DFT results

## Cr_Mo in free-standing monolayer 2H-MoSe$_{2}$
hybrid DFT (HSE06) results
remark: a hybrid suits the metal reservoir poorly; a lower bound, as the guest's own compounds aren't counted; not checked against measurements
E^f(q = 0) at the Mo-rich limit, Cr chemical potential set by bulk bcc Cr: 1.50 eV
E^f(q = 0) at the Se-rich limit, Cr chemical potential set by bulk bcc Cr: -0.81 eV

## Ga_Se in free-standing monolayer 2H-WSe$_{2}$
r2SCAN+rVV10 results
remark: a lower bound, as the guest's own compounds aren't counted; not checked against measurements
defect formation energy in the neutral charge state, W-rich limit, elemental solid Ga reference: 2.78 eV
defect formation energy in the neutral charge state, Se-rich limit, elemental solid Ga reference: 3.59 eV

## substitutional defect (CN)_S in an unsupported 2H-MoS$_{2}$ monolayer
rev-vdW-DF2 results
remark: not checked against measurements
formation energy when neutral (from graphite, N2 gas and α-S): 3.58 eV

## an adatom of H on free-standing monolayer WS2 (2H) under 2% biaxial tension
rev-vdW-DF2 results
remark: not checked against measurements
zero-charge defect formation energy, H$_{2}$ gas reservoir: 1.84 eV